Relaxed structures from a DFT study of interstitial H near the interface of orthorhombic Hf0.5Zr0.5O2(100) on amorphous Al2O3

They can include metastable forms and reference structures, such as a clean host or a free molecule. Learned potentials proposed many of the starting structures, and made any amorphous part.

A periodic cell (Al54HHf25O181Zr25, charge -2, net moment 1 μB), relaxed in HSE06:
286
Lattice="11.3069 0 0 0.0483 11.343 0 0 0 24.4208" pbc="T T T"
O 6.195 1.61 0.095
O 7.106 3.977 0.066
O 3.613 8.177 0.119
O 7.551 8.654 0.092
O 4.473 10.781 0.09
O 1.377 3.395 0.161
O 4.694 4.5 0.225
O 8.631 6.101 0.178
O 10.073 10.064 0.392
O 8.943 2.188 0.471
O 11.133 6.456 0.505
O 1.801 10.998 0.505
Zr 6.393 11.136 0.963
Zr 1.904 1.645 1.137
Zr 4.142 6.392 1.062
Zr 8.861 4.255 1.164
Zr 11.096 8.302 1.239
Hf 1.074 5.069 1.423
Hf 5.532 3.058 1.47
Hf 7.552 7.218 1.512
Hf 3.24 9.741 1.465
Hf 9.855 0.622 1.555
O 3.77 1.848 1.785
O 8.142 10.968 1.943
O 10.646 4.05 2.064
O 1.53 8.627 2.068
O 5.92 6.196 2.235
O 9.441 7.936 2.42
O 0.406 1.157 2.481
O 2.789 5.66 2.518
O 5.078 10.233 2.456
O 7.299 3.429 2.565
O 6.04 1.237 2.7
O 3.845 8.02 2.732
O 1.618 3.419 2.784
O 8.357 5.682 2.801
O 10.532 10.32 2.873
O 0.367 6.439 3.073
O 7.09 8.565 3.089
O 2.637 10.976 3.094
O 9.383 1.797 3.192
O 4.872 3.973 3.208
Zr 4.338 0.65 3.737
Zr 8.785 9.67 3.724
Zr 11.142 2.902 3.787
Zr 2.099 7.452 3.799
Zr 6.582 5.15 3.88
Hf 7.552 1.863 4.088
Hf 3.069 4.103 4.124
Hf 9.879 6.387 4.093
Hf 5.323 8.665 4.095
Hf 0.794 10.911 4.108
O 3.186 2.044 4.615
O 0.936 8.879 4.638
O 7.722 11.139 4.609
O 10.013 4.355 4.654
O 5.452 6.638 4.707
O 0.139 1.298 5.112
O 2.404 5.846 5.11
O 9.207 8.122 5.084
O 4.687 10.408 5.096
O 6.931 3.558 5.181
O 5.803 1.321 5.363
O 1.318 3.555 5.402
O 8.1 5.848 5.389
O 3.551 8.143 5.371
O 10.376 10.384 5.438
O 8.831 2.047 5.813
O 4.344 4.326 5.83
O 11.131 6.595 5.792
O 6.623 8.879 5.788
O 2.1 11.116 5.802
Zr 1.946 1.797 6.42
Zr 8.744 4.099 6.43
Zr 4.215 6.398 6.428
Zr 10.977 8.655 6.428
Zr 6.5 10.927 6.405
Hf 9.954 0.62 6.747
Hf 0.954 5.15 6.726
Hf 7.733 7.443 6.743
Hf 5.481 2.899 6.756
Hf 3.255 9.719 6.758
O 3.776 1.755 7.29
O 10.575 3.996 7.283
O 6.064 6.267 7.262
O 1.514 8.63 7.277
O 8.292 10.831 7.295
O 0.443 1.132 7.708
O 2.716 5.701 7.687
O 7.251 3.452 7.754
O 9.498 7.965 7.755
O 5.036 10.261 7.76
O 6.149 1.191 8.017
O 8.433 5.689 8
O 3.901 7.988 7.992
O 10.594 10.239 8.036
O 1.609 3.412 8.054
O 0.346 6.289 8.411
O 9.401 1.812 8.457
O 4.9 4.008 8.489
O 7.119 8.524 8.463
O 2.667 10.847 8.461
Zr 6.626 5.166 9.033
Zr 2.075 7.384 8.988
Zr 4.415 0.586 9.055
Zr 11.121 2.864 9.06
Zr 8.784 9.712 9.155
Hf 0.816 10.801 9.291
Hf 7.615 1.872 9.428
Hf 3.111 3.983 9.421
Hf 9.888 6.401 9.365
Hf 5.355 8.58 9.508
O 5.346 6.558 9.848
O 0.794 8.808 9.829
O 3.192 1.951 9.941
O 7.737 11.231 9.923
O 10.08 4.375 9.973
O 2.396 5.689 10.233
O 0.206 1.189 10.273
O 7.057 3.623 10.341
O 9.346 8.103 10.419
O 4.678 10.341 10.453
O 8.078 5.897 10.562
O 3.149 8.044 10.579
O 5.721 1.423 10.686
O 1.314 3.442 10.721
O 10.282 10.45 10.666
O 6.972 8.966 10.983
O 8.921 2.052 11.154
O 4.371 4.295 11.225
O 11.156 6.61 11.167
O 2.084 10.875 11.165
Zr 1.872 1.494 11.531
H 4.984 8.335 11.466
Zr 4.13 6.422 11.606
Zr 11.098 8.77 11.644
Zr 8.666 4.165 11.664
Zr 6.497 10.896 11.716
Hf 0.873 5.07 11.85
Hf 7.904 7.416 11.986
Hf 3.516 9.492 12.088
Hf 9.991 0.602 12.2
Hf 5.323 2.765 12.213
O 6.012 6.745 12.417
O 10.513 4.134 12.613
O 3.395 2.021 12.736
O 2.397 5.933 12.741
O 1.51 8.521 12.815
O 8.488 10.731 12.801
O 0.394 1.643 12.936
O 7.109 3.433 12.953
O 8.439 5.707 13.133
O 9.705 8.11 13.123
O 11.164 10.37 13.11
O 6.061 1.007 13.227
O 3.85 7.696 13.433
O 5.303 9.765 13.376
O 9.427 2.03 13.895
Al 10.979 3.006 13.919
O 1.383 3.879 13.945
Al 5.671 7.81 13.92
O 7.449 8.201 13.903
O 2.926 10.428 13.876
Al 2.12 7.17 14.04
Al 8.685 9.509 14.102
Al 2.897 2.901 14.188
O 4.417 3.793 14.163
Al 1.256 9.906 14.159
Al 7.89 2.727 14.345
O 0.327 6.387 14.488
Al 7.702 5.744 14.732
Al 10.173 7.343 14.718
Al 6.396 0.285 14.788
O 5.958 6.065 14.84
Al 4.261 9.925 15.004
Al 4.492 5.173 15.204
O 1.62 8.426 15.297
O 7.774 10.52 15.297
O 8.066 4.133 15.422
Al 0.97 4.973 15.402
O 2.773 5.822 15.387
O 10.04 9.034 15.417
O 7.032 1.757 15.484
O 2.39 2.066 15.549
O 10.801 3.892 15.579
O 5.255 8.456 15.55
O 0.809 10.953 15.633
O 8.948 6.572 15.759
O 5.102 11.301 15.833
Al 1.703 0.867 16.497
O 3.265 9.933 16.534
Al 9.362 4.002 16.632
Al 11.043 9.943 16.571
Al 2.235 8.637 16.947
O 4.461 4.888 16.966
Al 6.139 8.129 17.026
Al 8.231 10.29 16.973
Al 7.346 1.968 17.169
O 9.098 2.332 17.249
O 1.172 5.22 17.233
O 7.878 8.615 17.358
O 9.847 10.896 17.44
Al 2.93 5.66 17.457
O 6.669 6.449 17.47
Al 4.373 10.991 17.491
O 0.508 1.376 17.737
Al 8.575 6.863 17.665
O 7.353 0.291 17.79
O 3.087 7.375 17.796
O 0.73 9.15 17.814
O 2.812 0.617 17.866
O 6.469 3.204 17.886
Al 5.96 4.839 17.907
O 8.994 5.063 17.999
O 5.37 9.409 17.955
Al 10.144 1.214 18.141
O 10.338 7.13 18.282
Al 0.224 5.832 18.606
O 5.078 0.307 19.002
Al 1.657 1.062 19.17
O 3.104 5.329 19.299
Al 0.052 8.321 19.31
Al 6.894 0.093 19.486
O 1.213 6.979 19.509
Al 4.997 9.198 19.628
O 10.176 2.059 19.744
O 5.871 4.92 19.679
O 7.99 6.792 19.742
O 1.668 2.816 19.757
O 10.852 4.699 19.776
Al 3.055 7.223 19.758
O 4.992 7.459 19.88
O 3.224 9.182 19.855
Al 9.043 5.122 19.958
O 0.536 11.173 19.991
O 8.727 0.129 20.117
O 9.843 8.889 20.147
Al 3.039 3.869 20.247
O 8.13 3.678 20.322
Al 6.315 6.443 20.344
Al 4.45 1.072 20.445
O 6.79 1.625 20.378
O 4.44 2.83 20.35
Al 0.061 3.155 20.397
O 6.387 10.015 20.38
O 2.772 0.525 20.509
Al 6.278 3.37 20.494
Al 8.584 1.94 20.642
Al 10.243 10.581 20.672
Al 2.058 10.226 20.752
O 0.831 8.927 20.981
Al 8.913 7.684 21.152
O 9.331 5.977 21.572
O 3.044 7.16 21.818
O 2.491 4.288 21.937
O 4.99 0.298 21.977
O 7.746 8.704 22.035
O 0.19 2.741 22.113
O 6.42 6.252 22.084
Al 6.308 10.301 22.128
O 6.242 3.525 22.302
O 8.731 2.059 22.407
O 0.469 6.354 22.449
Al 0.269 8.111 22.42
O 2.784 10.084 22.422
O 10.301 10.55 22.424
O 5.298 8.886 22.571
Al 2.125 5.897 22.653
Al 3.596 8.544 22.812
Al 1.764 2.974 22.912
O 9.864 7.975 22.899
Al 3.622 0.138 23.108
Al 6.6 7.776 23.115
Al 10.06 5.994 23.302
O 2.707 1.597 23.379
Al 7.31 2.505 23.426
Al 10.168 2.468 23.426
Al 6.052 4.986 23.418
Al 8.839 9.571 23.416
O 7.415 10.857 23.41
O 10.03 4.22 23.783
O 0.805 8.932 23.845
Al 0.232 10.671 23.837
O 11.113 1.093 24.24
O 5.918 6.687 24.337
O 2.421 5.828 24.378

A periodic cell (Al108HHf50O362Zr50, charge +1), relaxed in HSE06:
571
Lattice="11.3553 11.343 0 -11.2586 11.343 0 0 0 24.4208" pbc="T T T"
O -4.144 15.304 0.045
O 7.163 15.305 0.048
O -7.69 8.173 0.117
O 3.618 8.173 0.119
O -3.776 8.679 0.109
O 7.534 8.676 0.106
O -6.823 10.779 0.094
O 4.485 10.777 0.094
O -5.05 12.938 0.094
O 6.257 12.939 0.095
O 1.384 3.391 0.174
O -2.676 6.105 0.172
O 1.433 14.736 0.164
O -6.554 15.836 0.233
O 4.753 15.836 0.234
O -2.628 17.448 0.167
O -1.231 10.072 0.391
O 10.076 10.069 0.39
O -0.168 6.459 0.52
O -9.497 10.986 0.518
O 1.813 10.988 0.518
O -2.269 13.527 0.494
O 9.038 13.529 0.499
O -0.12 17.8 0.515
Zr -4.89 11.106 0.936
Zr 6.416 11.107 0.937
Zr -2.435 4.247 1.146
Zr 4.147 6.381 1.053
Zr -9.344 12.978 1.131
Zr 1.966 12.982 1.125
Zr -2.386 15.588 1.141
Zr 4.197 17.726 1.053
Zr -0.201 8.315 1.227
Zr -0.152 19.654 1.224
Hf 1.078 5.065 1.417
Hf 1.129 16.408 1.411
Hf -3.749 7.212 1.503
Hf -8.057 9.732 1.458
Hf 3.25 9.732 1.46
Hf -1.384 11.96 1.544
Hf 9.923 11.96 1.548
Hf -5.717 14.384 1.461
Hf 5.592 14.385 1.463
Hf -3.702 18.554 1.5
O -7.479 13.172 1.808
O 3.832 13.17 1.804
O -3.149 10.965 1.963
O 8.158 10.961 1.963
O -0.658 4.059 2.085
O 1.539 8.613 2.077
O -0.605 15.395 2.074
O 1.588 19.955 2.073
O -5.377 6.191 2.239
O 5.927 6.195 2.241
O -1.853 7.926 2.42
O -1.804 19.269 2.42
O 0.419 1.147 2.489
O 2.799 5.649 2.52
O -6.217 10.219 2.462
O 5.091 10.22 2.464
O 0.47 12.488 2.483
O 2.848 16.992 2.521
O -3.949 14.758 2.554
O 7.359 14.762 2.56
O -7.448 8.007 2.736
O 3.857 8.008 2.743
O -5.203 12.565 2.707
O 6.108 12.567 2.708
O 1.627 3.408 2.794
O -2.936 5.673 2.801
O 1.682 14.747 2.782
O -2.887 17.014 2.792
O -0.746 10.293 2.874
O -0.7 21.639 2.874
O 0.388 6.42 3.101
O -4.2 8.553 3.101
O 7.106 8.554 3.098
O -8.654 10.955 3.115
O 2.655 10.954 3.117
O 0.435 17.764 3.093
O -1.853 13.124 3.205
O 9.452 13.124 3.211
O -6.373 15.303 3.211
O 4.936 15.301 3.213
Zr -2.507 9.656 3.701
Zr 8.797 9.661 3.698
Zr -6.909 11.979 3.719
Zr 4.4 11.983 3.719
Zr -0.157 2.896 3.777
Zr 2.116 7.43 3.787
Zr -0.1 14.233 3.764
Zr 2.165 18.777 3.782
Zr -4.711 5.134 3.859
Zr -4.661 16.473 3.854
Hf 3.079 4.089 4.11
Hf -1.416 6.371 4.075
Hf -5.972 8.654 4.082
Hf 5.335 8.654 4.083
Hf -10.498 10.901 4.098
Hf 0.811 10.898 4.095
Hf -3.691 13.183 4.063
Hf 7.615 13.195 4.071
Hf 3.129 15.434 4.109
Hf -1.369 17.724 4.064
O -3.56 11.12 4.634
O 7.747 11.127 4.635
O -8.05 13.375 4.638
O 3.252 13.374 4.631
O -1.273 4.347 4.679
O -5.84 6.624 4.709
O 5.477 6.624 4.718
O 0.975 8.869 4.663
O -1.226 15.691 4.656
O 1.014 20.211 4.656
O 0.168 1.29 5.124
O 2.435 5.831 5.123
O -2.071 8.107 5.089
O -6.6 10.394 5.115
O 4.707 10.396 5.118
O 0.22 12.629 5.119
O 2.476 17.177 5.123
O -2.028 19.454 5.087
O -4.301 14.875 5.169
O 7.001 14.885 5.181
O 1.333 3.553 5.42
O -3.194 5.834 5.386
O -7.735 8.128 5.383
O 3.579 8.124 5.396
O -0.907 10.372 5.448
O -5.433 12.638 5.378
O 5.873 12.646 5.377
O 1.379 14.897 5.405
O -3.15 17.179 5.373
O -0.86 21.72 5.449
O -0.155 6.584 5.813
O -4.66 8.867 5.799
O 6.65 8.875 5.794
O -9.193 11.102 5.829
O 2.114 11.1 5.831
O -2.387 13.378 5.813
O 8.913 13.387 5.824
O -6.885 15.652 5.837
O 4.411 15.653 5.837
O -0.117 17.924 5.807
Zr -2.547 4.089 6.414
Zr 4.246 6.362 6.404
Zr -0.284 8.633 6.402
Zr -4.781 10.898 6.387
Zr 6.532 10.912 6.379
Zr -9.292 13.133 6.404
Zr 2.01 13.139 6.398
Zr -2.47 15.424 6.371
Zr 4.29 17.714 6.403
Zr -0.234 19.979 6.4
Hf 0.976 5.15 6.728
Hf -3.531 7.426 6.713
Hf -8.033 9.703 6.739
Hf 3.264 9.707 6.733
Hf -1.262 11.961 6.72
Hf 10.044 11.97 6.721
Hf -5.756 14.212 6.729
Hf 5.555 14.227 6.739
Hf 1.028 16.495 6.717
Hf -3.479 18.778 6.7
O -0.717 4.01 7.329
O -5.216 6.275 7.259
O 6.098 6.283 7.285
O 1.555 8.601 7.312
O -2.98 10.842 7.323
O 8.329 10.855 7.321
O -7.465 13.089 7.319
O 3.838 13.076 7.306
O -0.655 15.327 7.296
O 1.594 19.949 7.307
O 0.468 1.127 7.73
O 2.743 5.681 7.704
O 0.519 12.462 7.726
O -3.972 14.756 7.727
O 2.793 17.021 7.708
O -1.769 7.958 7.764
O -6.244 10.216 7.794
O 5.063 10.217 7.797
O 7.318 14.764 7.753
O -1.727 19.307 7.765
O -2.843 5.675 7.997
O -7.395 7.966 8.004
O 3.931 7.95 8.028
O -0.645 10.204 8.039
O -5.105 12.507 8.046
O 6.197 12.506 8.042
O -2.756 17.006 7.957
O -0.6 21.556 8.037
O 1.627 3.4 8.066
O 1.676 14.742 8.055
O 7.183 8.561 8.434
O 0.448 17.649 8.447
O 0.401 6.31 8.464
O -4.122 8.528 8.453
O -8.599 10.829 8.496
O 2.71 10.819 8.501
O -1.834 13.118 8.48
O 9.47 13.134 8.488
O 4.962 15.334 8.489
O -6.324 15.36 8.485
Zr -4.522 16.433 8.933
Zr -4.67 5.165 9.007
Zr 2.136 7.392 9.006
Zr 4.44 11.96 9.044
Zr -0.132 14.212 9.043
Zr 2.193 18.733 9.007
Zr -0.177 2.869 9.051
Zr -2.443 9.711 9.079
Zr 8.868 9.724 9.073
Zr -6.851 11.925 9.052
Hf -10.462 10.819 9.295
Hf 0.842 10.815 9.299
Hf 3.133 3.992 9.367
Hf -1.411 6.397 9.36
Hf -5.905 8.578 9.408
Hf 5.395 8.688 9.355
Hf -3.622 13.164 9.422
Hf 7.669 13.189 9.418
Hf 3.163 15.358 9.367
Hf -1.343 17.743 9.354
O -5.914 6.539 9.833
O 5.504 6.563 9.864
O 0.97 8.815 9.945
O 1.004 20.157 9.925
O -3.573 11.163 9.99
O 7.725 11.167 9.983
O -8.028 13.317 9.964
O 3.263 13.328 9.957
O -1.175 15.718 9.991
O -1.164 4.386 10.064
O 2.505 5.74 10.232
O 2.516 17.083 10.241
O 0.224 1.198 10.292
O 0.27 12.539 10.288
O -4.181 14.926 10.309
O 7.102 14.936 10.329
O -1.995 8.122 10.418
O -1.935 19.471 10.421
O -3.226 5.887 10.546
O -6.547 10.338 10.509
O 4.754 10.353 10.493
O -3.19 17.243 10.523
O -0.98 10.436 10.637
O 10.327 10.442 10.634
O 1.332 3.481 10.729
O 3.571 8.038 10.675
O -7.763 8.065 10.665
O -5.498 12.696 10.732
O 5.804 12.696 10.729
O 1.364 14.832 10.722
H 5.913 6.666 10.779
O -4.517 8.898 11.013
O 6.787 8.88 10.989
O -0.187 6.623 11.188
O -9.182 10.925 11.195
O 2.134 10.935 11.198
O -2.346 13.365 11.165
O 8.95 13.366 11.17
O -6.892 15.587 11.246
O 4.428 15.578 11.238
O -0.129 17.96 11.179
Zr -9.378 12.896 11.536
Zr 1.919 12.912 11.532
Zr -2.626 15.502 11.644
Zr 4.159 17.623 11.641
Zr -0.172 20.111 11.65
Zr -2.712 4.158 11.658
Zr 3.94 6.237 11.722
Zr -0.245 8.758 11.659
Zr 6.522 10.849 11.704
Zr -4.789 10.858 11.713
Hf 0.685 5.002 11.889
Hf 0.853 16.401 11.897
Hf -3.43 7.418 11.969
Hf -3.318 18.784 11.965
Hf -7.908 9.538 12.123
Hf 3.371 9.529 12.105
Hf -1.251 11.953 12.188
Hf 10.056 11.952 12.182
Hf -5.95 14.061 12.246
Hf 5.354 14.06 12.245
O -5.402 6.845 12.344
O 5.885 6.816 12.256
O -0.913 4.102 12.715
O 2.228 5.92 12.739
O -2.864 10.686 12.721
O 8.44 10.67 12.709
O -0.811 15.473 12.653
O 2.408 17.276 12.731
O 1.509 8.533 12.798
O -7.857 13.319 12.79
O 3.448 13.317 12.78
O 1.563 19.882 12.792
O 0.38 1.647 12.924
O 0.431 12.991 12.928
O -4.164 14.723 12.948
O 7.144 14.691 12.968
O -3.018 5.702 13.101
O -1.631 8.086 13.137
O 5.187 9.721 13.145
O -0.18 10.354 13.116
O -2.949 17.06 13.077
O -1.57 19.436 13.131
O -0.131 21.699 13.112
O -6.099 9.797 13.182
O 6.121 12.211 13.222
O -5.164 12.255 13.224
O 3.794 7.617 13.44
O -7.488 7.71 13.434
Al 5.615 7.806 13.846
O -3.921 8.26 13.832
O 7.381 8.254 13.8
O -1.882 1.933 13.934
O 1.33 3.867 13.924
Al -5.68 7.801 13.898
O -8.434 10.44 13.907
O 2.879 10.416 13.907
O -1.835 13.32 13.903
Al -0.299 14.331 13.945
O 1.407 15.224 13.905
Al -0.353 2.952 13.985
Al 2.057 7.148 14.082
Al -2.643 9.511 14.092
Al 8.67 9.508 14.089
O 4.451 15.138 14.147
O -6.882 15.173 14.128
Al 2.162 18.506 14.053
Al 2.863 2.914 14.205
Al 1.201 9.916 14.207
Al 2.923 14.251 14.201
Al 1.252 21.261 14.204
Al -3.347 14.072 14.354
Al 7.973 14.06 14.374
O 0.281 6.375 14.515
O 0.361 17.719 14.464
O 5.924 6.088 14.745
Al -3.58 17.093 14.731
Al -1.069 18.709 14.747
Al -3.634 5.737 14.757
O -5.386 6.079 14.796
Al -1.15 7.367 14.762
Al -4.866 11.673 14.854
Al 6.44 11.667 14.858
Al -7.097 9.946 15.021
Al 4.203 9.93 15.029
Al 4.461 5.201 15.197
Al 4.514 16.516 15.208
O 1.569 8.431 15.302
O 7.766 10.539 15.269
O -3.538 10.551 15.275
O 1.628 19.77 15.292
O -3.212 4.134 15.418
Al 0.94 4.954 15.426
O 2.731 5.813 15.353
O -1.284 9.065 15.409
O -3.166 15.491 15.397
Al 1.01 16.312 15.405
O 2.8 17.161 15.351
O -1.226 20.405 15.398
O -6.036 8.527 15.495
O 5.268 8.512 15.469
O -4.263 13.159 15.494
O 7.037 13.15 15.5
O -0.515 3.849 15.617
O -10.535 10.979 15.641
O 0.774 10.977 15.644
O -8.94 13.458 15.57
O 2.367 13.457 15.562
O -0.459 15.22 15.583
O -2.41 6.608 15.742
O -2.343 17.954 15.717
O -6.252 11.323 15.815
O 5.052 11.307 15.81
O -8.074 9.932 16.536
O 3.232 9.922 16.542
Al -9.614 12.248 16.524
Al 1.696 12.251 16.52
Al -0.298 9.971 16.596
Al -1.898 15.336 16.649
Al -0.248 21.313 16.593
Al -1.952 3.977 16.68
O 4.438 4.912 16.946
Al -5.194 8.15 17.007
Al 6.114 8.144 16.985
Al 2.194 8.635 16.966
Al -3.103 10.304 16.97
Al 8.202 10.299 16.967
O 4.481 16.238 16.959
Al 2.251 19.981 16.957
O 1.156 5.224 17.238
Al -3.936 13.335 17.191
Al 7.362 13.328 17.199
O 1.206 16.578 17.223
O -2.244 2.318 17.296
O -3.459 8.631 17.34
O 7.849 8.623 17.322
O -2.185 13.676 17.27
O -4.671 6.462 17.436
O -1.5 10.909 17.447
O 9.803 10.898 17.445
O -4.615 17.8 17.408
Al 2.908 5.656 17.492
Al -6.977 11 17.503
Al 4.329 10.993 17.503
Al 2.959 17.004 17.49
Al -2.764 6.88 17.689
Al -2.71 18.223 17.671
O 0.453 1.372 17.766
O 3.077 7.376 17.777
O 0.702 9.169 17.819
O -3.96 11.645 17.762
O 7.335 11.633 17.756
O 0.51 12.726 17.761
O 3.128 18.724 17.777
O 0.755 20.511 17.812
O -5.97 9.421 17.933
O 5.342 9.411 17.922
O -8.481 11.977 17.863
O 2.828 11.974 17.858
O -4.822 14.574 17.883
O 6.483 14.571 17.893
Al -5.327 16.207 17.906
Al 5.975 16.205 17.917
O -2.333 5.078 17.998
O -2.28 16.424 17.98
Al 10.142 12.532 18.227
Al -1.158 12.55 18.203
O -0.989 7.148 18.269
O -0.939 18.495 18.258
Al 0.202 5.851 18.607
Al 0.251 17.195 18.596
O -6.209 11.643 19.008
O 5.097 11.631 19.01
Al -9.629 12.423 19.185
Al 1.679 12.421 19.183
O 3.097 5.34 19.308
Al 0.033 8.335 19.316
O 3.14 16.685 19.307
Al 0.082 19.679 19.308
O 1.205 6.998 19.493
Al -4.38 11.449 19.474
Al 6.929 11.446 19.472
O 1.25 18.341 19.489
Al -6.321 9.218 19.618
Al 4.991 9.217 19.609
O -3.336 6.807 19.728
O -5.409 16.287 19.671
O 5.893 16.284 19.681
O -3.287 18.148 19.719
O -1.132 2.106 19.785
O 1.658 2.837 19.756
O -0.471 4.728 19.782
Al 3.047 7.242 19.768
O -8.098 9.198 19.844
O 3.213 9.199 19.839
O -1.089 13.444 19.771
O 1.706 14.178 19.753
O -0.423 16.067 19.768
Al 3.092 18.586 19.767
O -6.328 7.479 19.873
O 4.982 7.479 19.869
Al -2.28 5.135 19.966
O -10.791 11.183 19.992
O 0.517 11.181 19.99
O -2.516 11.506 20.049
O 8.805 11.512 20.026
Al -2.231 16.478 19.954
O -1.483 8.901 20.148
O -1.436 20.244 20.141
Al 3.082 15.219 20.249
O -3.204 3.698 20.323
Al 3.034 3.877 20.253
Al 6.298 6.46 20.347
O -6.826 14.178 20.334
O 4.48 14.172 20.332
O -3.153 15.04 20.314
Al 0.065 3.194 20.419
Al -5.012 6.461 20.35
O -4.911 10.018 20.363
O 6.403 10.014 20.361
Al -6.829 12.422 20.449
Al 4.477 12.417 20.449
O -4.473 12.978 20.365
O 6.839 12.972 20.364
Al 0.109 14.533 20.408
O -8.509 11.883 20.517
O 2.798 11.881 20.514
Al -5.001 14.726 20.472
Al 6.305 14.722 20.476
Al -2.683 13.311 20.641
Al 8.627 13.315 20.644
Al -1.076 10.593 20.669
Al 10.234 10.589 20.669
Al -9.261 10.236 20.753
Al 2.047 10.234 20.752
O 0.819 8.935 20.979
O 0.863 20.28 20.976
Al -2.359 19.038 21.145
Al -2.409 7.696 21.151
O -1.996 5.993 21.573
O -1.945 17.334 21.562
O 3.031 7.169 21.811
O 3.076 18.513 21.81
O 2.493 4.291 21.943
O 2.543 15.632 21.939
O -3.57 8.713 22.043
O 7.738 8.71 22.039
O -6.269 11.642 21.971
O 5.038 11.638 21.969
O 0.197 2.754 22.128
O -4.896 6.261 22.087
Al -4.999 10.297 22.114
Al 6.308 10.294 22.112
O 0.243 14.095 22.119
O -4.846 17.603 22.084
O -5.046 14.873 22.285
O 6.26 14.87 22.288
Al 0.263 8.113 22.416
O -8.53 10.091 22.423
O 2.779 10.089 22.422
O -1.025 10.559 22.421
O 10.277 10.559 22.42
O -2.54 13.409 22.41
O 8.768 13.407 22.413
O 0.51 17.694 22.448
Al 0.313 19.451 22.412
O 0.461 6.355 22.452
O -6.017 8.891 22.565
O 5.292 8.888 22.565
Al 2.169 17.241 22.649
Al 2.12 5.901 22.651
Al -7.72 8.548 22.807
Al 3.589 8.547 22.809
Al 1.773 2.975 22.922
O -1.447 7.983 22.906
Al 1.819 14.315 22.913
O -1.398 19.323 22.9
Al -4.718 7.783 23.118
Al 6.591 7.781 23.116
Al -7.63 11.479 23.11
Al 3.678 11.477 23.11
Al -1.251 6 23.297
Al -1.203 17.341 23.29
Al -1.135 2.466 23.428
Al -2.467 9.577 23.411
Al 8.84 9.575 23.41
O -3.892 10.863 23.4
O 7.414 10.861 23.399
O -8.54 12.941 23.396
O 2.767 12.94 23.391
Al -3.989 13.847 23.382
Al -1.087 13.809 23.423
Al 7.319 13.847 23.385
Al -5.204 16.33 23.41
Al 6.102 16.33 23.412
O -1.271 4.224 23.785
O 0.806 8.936 23.839
Al 0.236 10.674 23.823
O -1.224 15.566 23.778
O 0.853 20.278 23.836
Al 0.282 22.015 23.823
O -0.173 1.087 24.233
O -0.122 12.432 24.23
O -5.381 6.685 24.343
O 5.927 6.684 24.342
O 2.426 5.826 24.377
O 2.476 17.17 24.375
